Computed values

According to DFT-HSE06, tetragonal CoPt2(0 0 1) [I4_1/amd, tetragonal] (17.2 Å film) has a magnetic moment of 1.0 Bohr magnetons per atom.

According to r2SCAN+SOC, tetragonal RhNi(1 0 0) [I4_1/amd, tetragonal] (3.6 Å film) has a magnetic moment of 1.0 Bohr magnetons per atom.

According to vdW-DF-cx, VCoPtPd [I-4m2] (remark: doubtful) has a magnetic moment of 0.1 Bohr magnetons per atom.

According to r2SCAN+SOC, cubic CrFeSi(1 1 0) [F-43m, cubic] (5.6 Å film) (remark: doubtful) has a magnetic moment of 0.9 Bohr magnetons per atom.